Calculated properties

rev-vdW-DF2 predicts that an ordered monolayer of the amine C6H7N (R-NH2 → RNH2*, R = phenyl) on bare CoSi2(111), ending in a Si-Co-Si trilayer (3.28 molecules per nm², 2 per cell) (remark: this kind of calculation missed its lab check; not every molecule is bonded to the surface) has a molecular layer thickness, taken as the vertical distance from the uncoated surface's top atom to the layer's top atom, H not counted of 5.2 Å. rev-vdW-DF2 predicts that an ordered monolayer of the carboxylic acid C12H24O2 (R-COOH → RCOO* + ½ H2, R = undecyl) on clean Ni(111) (molecular coverage 3.85 nm⁻², 1 per periodic cell) (remark: this kind of calculation missed its lab check) has a molecular layer thickness, taken as the vertical distance from the uncoated surface's top atom to the layer's top atom, H not counted of 12.8 Å. rev-vdW-DF2 gives an ordered monolayer of the sulfonic acid C18H38O3S (R-SO3H → RSO3* + ½ H2, R = octadecyl) on bare Ag(111) (3.47 molecules per nm², 1 per cell) (remark: this kind of calculation missed its lab check) a molecular layer thickness, taken as the vertical distance from the uncoated surface's top atom to the layer's top atom, H not counted of 17.6 Å.